1. the aqueous cleavage of the Si-B bond of SiH2(OH)-BH3⁻ (a cluster model of boron-doped silicon) by HF2⁻ with NH4⁺, 3 further explicit waters, etchant at 1 mol/L, its parts already together, direct path with no adduct: DLPNO-CCSD(T)/CBS//B3LYP-D4 plus ωB97M-V/SMD solvation (remark: this method missed its lab check) overall free-energy barrier ΔG‡ (25 °C, largest climb from the reactants or any earlier minimum) 96.1 kJ mol⁻¹, log10(k_Eyring/s⁻¹) per bond at 25 °C with 1 mol/L pre-associated etchant -4.0
2. bare Pt(111) substrate, ordered monolayer of the thiol C12H23F3S (R-SH → RS* + ½ H2, R = 12,12,12-trifluorododecyl), 3.75 molecules per square nanometre, with 1 in the computational cell: r²SCAN+rVV10 on rev-vdW-DF2 geometries (remark: not checked against measurements) average reaction energy per adsorbate (uncoated surface and gas as reference, negative = favourable) -2.83 eV, substrate workfunction (WF) before SAM deposition 5.83 eV
3. Ta4N5 (space group I4/m), neutral vacancy on the Ta sublattice (VTa), with pure tantalum as the reservoir for the removed atom: r²SCAN+rVV10 on rescaled r²SCAN geometries (remark: not checked against measurements) formation enthalpy 2.14 eV
4. the gas-phase protolysis WH2Cp2 + (CH3)2NNH2 → WH(CH3N(CH3)NH)Cp2 + H2: ωB97M-V//ωB97X-D3(BJ) (remark: this method missed its lab check on activation energies) enthalpy of the singlet transition state relative to the separated reactants at 298 K 265.5 kJ mol⁻¹
5. SiH(CH3)3* → SiH(CH3)2* + CH3* on Ru(0001) precovered with 5.9 Cl atoms/nm², A = 1.02 nm²: rev-vdW-DF2 (remark: this method missed its lab check on clean surfaces' barriers; the barrier may be too high, as the path starts above the reactants' lowest state; any barrier to entering the layer is left out; only an estimate, as no saddle converged) energy of the activated complex relative to the reactant in the gas phase -0.05 eV
6. cobalt monosilicide (space group P213), randomly distributed O interstitials, defect-to-lattice-site ratio 12.0:100, initial spin moments aligned parallel: DFT (PBEsol) (remark: a cell changed shape, which a film might not allow; not fully relaxed) smallest nearest-neighbour separation between oxygen atoms 2.31 Å, shortest O–Co distance 1.79 Å, shortest O–Si distance 1.69 Å, smallest nearest-neighbour separation between cobalt atoms 2.40 Å, shortest Co–Si distance 2.07 Å, smallest nearest-neighbour separation between silicon atoms 2.37 Å
7. Ta2AlC (space group P63/mmc), vacancy-mediated migration of Ir, Al-site substitutional–vacancy pair, vacancy also on the Al site: DFT (r2SCAN) m_Ir, lowest-energy state 0 μB, defect relaxation volume in the ground state 0.2 Å^3, minimum Ir-Al distance in the ground state 2.54 Å, minimum Ir-Ta distance in the ground state 2.72 Å
8. HF-mediated Si–Ge bond scission in the SiGe model cluster Si(GeH3)(SiH3)(OH)-GeH3 in water, 3 additional explicit water molecules, 1 M etchant, associative mechanism: PBE0-D3(BJ)/SMD//B3LYP-D4 (remark: this method missed its lab check; the change with temperature is unreliable; ωB97M-V's barriers for Ge and SiGe are far above those from measured etch rates) lg(k/s⁻¹) per bond from Eyring theory at 80 °C and c(etchant) = 1 mol/L -0.1
9. Ni on Pt's site beside a vacancy of Se in free-standing monolayer 1T-PtSe2: rev-vdW-DF2 (remark: depends on the cell's size; a lower bound, as the guest's own compounds aren't counted; not checked against measurements) formation energy of the neutral defect, Pt-rich, relative to face-centred cubic Ni 1.65 eV, formation energy of the neutral defect, Se-rich, relative to face-centred cubic Ni 1.21 eV
10. Mo3Al (space group Pm-3n), Ca dissolved, chemical potentials bounded by the elemental phases or spontaneous vacancy formation, competing compounds not considered: optB86b-vdW on r²SCAN geometries (remark: the same calculation in r2SCAN missed its lab check; this route is in doubt) activation energy for Mo-vacancy-mediated diffusion at equilibrium under Mo-rich conditions, referenced to the most stable site 5.80 eV, Q (V_Mo mechanism, equilibrium, Al-rich, from the most stable site) 5.50 eV
11. bare (001) surface of C54-TiSi2, Al atom (in CH3AlCl2; bonded to C and 2 Cl, and to 2 Si and 2 Ti of the surface) of reacted AlMeCl2 (inserted into a surface bond), areal coverage of 0.64 per square nanometer: r²SCAN+rVV10 (remark: the thin slab distorts; the surface is metastable, as it has a lower form; other products may be lower) longest adsorbate–surface Al–Ti bond 3.10 Å, z − z(top heavy atom of the adsorbate-free surface) 1.3 Å
12. amorphous ternary oxide containing indium and gallium in a mole ratio of 1 to 1, O atom (bonded to 2 In and 1 Ga; 3.55 Å from the defect) at an O vacancy holding two H (charge +2; as one H on metal and a hydroxyl; the missing O was bonded to 2 In and 2 Ga; nearest metals Ga at 2.0 Å, In at 2.3 Å, Ga at 2.3 Å, In at 3.0 Å and In at 3.3 Å): LAK on r²SCAN geometries (remark: such values missed their lab check; a learned potential made the glass) ¹⁷O quadrupole coupling C_Q (eQV_zz/h) 5.83 MHz
13. Y/Ta-codoped Hf0.5Zr0.5O2 in the antipolar Pbca phase, 6.25 cation% Y and 6.25 cation% Ta, film constrained in plane to the (001) net of the polar phase, biaxially strained by +2%, own lowest-energy orientation, alloy modeled by one Hf14Zr14Y2Ta2O64 SQS: DFT (r2SCAN) (remark: not checked against measurements) energy above the polar Pca2_1 film -13.5 meV per formula unit
14. silicon dioxide (space group P3121), (01-12) surface plane, α-quartz structure, 16.0 Å slab, relaxed in the 1×1 cell, cut between atomic planes 0.23 Å apart, with O outermost on one side and Si on the other, on the side cut with Si outermost, for the Si atom 0.68 Å below the outermost atom: DFT (r2SCAN) (remark: a lower magnetic state may have been missed; may depend on the slab's thickness; the slab may have begun to change phase, so it may depend on the thickness; the clean faces are a reconstruction, which may need heat to form; the indices depend on the axes' setting, which may be turned 180° about c from the usual one) z − z_bulk (z along the outward surface normal) 0.41 Å, in-plane displacement from the bulk position 1.32 Å, Bader charge 3.21 e, minimum Si-O distance 1.64 Å
15. zinc blende ZnSe (space group F-43m), substitutional Ge on the Zn site (GeZn), net spin moment: 0 μB for charge +2, 1 μB for charge +1: HSE06 + one-dimensional multiphonon theory (remark: other routes probably dominate; depends on where the coupling is taken; such values missed their lab check badly, and real capture can be far faster) direct nonradiative multiphonon hole capture cross section at T = 300 K, initial charge state +1 2.8e-22 cm², direct nonradiative multiphonon hole capture cross section at T = 150 K, initial charge state +1 3.3e-24 cm², direct nonradiative multiphonon hole capture cross section at T = 450 K, initial charge state +1 2.5e-21 cm², hole trapping coefficient at 300 K via direct multiphonon emission, trap charge state +1 prior to capture 3.4e-15 cm³/s, activation energy of the hole capture cross section near 300 K for charge state +1 0.15 eV
16. ClO⁻-mediated Si–H bond oxidation of the SiGe model cluster Si(GeH3)3–H in aqueous solution, reactants plus 3 explicit H2O, etchant conc. 1 M, multistep oxidative route: r²SCAN-D4/SMD//B3LYP-D4 (remark: this method missed its lab check; the change with temperature is unreliable; only the oxidant's O transfer was searched, and its Cl transfer may be much faster) lg(k/s⁻¹) per bond from Eyring theory at 80 °C and c(etchant) = 1 mol/L 3.8
17. LaAlO3 (amorphous), reaction La-O + H2 → La-H + H-O of one molecule with one La-O bond, at one 2.79 Å bond picked for a low transition state, with the attacked La bonded to 6 O, and the leaving O to 4 La at angles of 87°, 127° and 130° to the bond, at the transition state: r²SCAN+rVV10 (remark: a learned potential made the glass; the attacked bond doesn't fully break) Bader effective charge of the La being attacked 2.11 e, atoms-in-molecules (AIM) net charge of the leaving oxygen -1.32 e, atoms-in-molecules (AIM) net charge of the molecule's attacking hydrogen -0.41 e, Bader effective charge of the H atom that undergoes transfer 0.29 e
18. zinc blende boron nitride, pair made of substitutional Si on the B site and a H interstitial (Si_B–H_i), charge 0, C3v symmetry, local vibrational mode: the 2nd highest of 2, 2-fold degenerate: DFT (r2SCAN) proportion of the vibrational mode's kinetic energy localised on the hydrogen of the defect 0.92
19. CH2CHCHCCH2 adsorbed on η2-CuAl(001) terminated by Al and Cu (axes b < c < a): detailed balance with unit sticking on rev-vdW-DF2 (remark: this method missed its lab check on binding energies) log10 of the rate constant for desorption in s⁻¹ at 200 °C -7.5, log10 of the rate constant for desorption in s⁻¹ at 300 °C -2.8, log10 of the rate constant for desorption in s⁻¹ at 400 °C 0.4
20. ruthenium substituting for nickel at the coincidence interface of NiAl(110) with body-centered cubic tantalum (110), areal solute density 1/0.70 nm⁻², commensurate 2:3 surface cells, θ = 0°, ε(Ta) = 0.1%, 0.1%: RPBE (remark: the same calculation in r2SCAN missed its lab check; an idealized interface, with no sites tried inside the Ta; the conductor would break within itself first) Rice-Wang change in cleavage work per impurity atom (negative when embrittling), impurity left on the NiAl side of the cleaved interface 0.23 eV
21. monoclinic hafnium dioxide (space group P21/c), pair made of substitutional N on the O site and substitutional Sr on the Hf site (NO–SrHf), charge +2, spin 1/2, on the O site with 3 Hf at a mean 2.08 Å, about C1 symmetry, nucleus: Hf with 7 O at 2.03 to 2.36 Å, 3.24 Å from the atom with the most spin: r²SCAN on HSE06 geometries (remark: the isotropic part lacks core polarization) ¹⁷⁷Hf isotropic hyperfine parameter a_iso 18.4 MHz, ¹⁷⁷Hf anisotropic hyperfine parameter b (A∥ = a + 2b) 1.84 MHz
22. Ti2AlN (space group P63/mmc), vacancy-mediated migration of Re, Al-site substitutional–vacancy pair, vacancy also on the Al site: PBEsol on r²SCAN geometries (remark: not checked against measurements; activation energies built on it missed their lab check) barrier to migration parallel to the (001) plane 1.09 eV, energy of the highest solute–vacancy exchange transition state above the lowest-energy solute–vacancy pair 1.09 eV
23. hafnium disilicide (space group Cmcm), substrate-free layer, 1.09 nm thick, parallel to the (001) plane, 6 atomic layers thick, [1-10] transport direction, T = 300 K: RPBE on rescaled r²SCAN geometries (remark: not checked against measurements) ballistic conductance per unit width for a Fermi level shift of -0.2 eV 5.12 G₀/nm, ballistic conductance per unit width for a Fermi level shift of -0.1 eV 4.53 G₀/nm, ballistic conductance per unit width for a Fermi level shift of +0.1 eV 4.14 G₀/nm, ballistic conductance per unit width for a Fermi level shift of +0.2 eV 3.55 G₀/nm
24. bixbyite indium sesquioxide (space group Ia-3), substitutional N on the O site (NO), defect charge -1, carrier-phonon scattering not included: HSE06 (partly with r²SCAN force constants) + T-matrix and Boltzmann transport (remark: the same calculation in r2SCAN missed its lab check on dopants that give free carriers; the defect's scattering is probably a little low) defect density required to reduce the lattice thermal conductivity by 10% at 300 K 7.7e+20 per cm³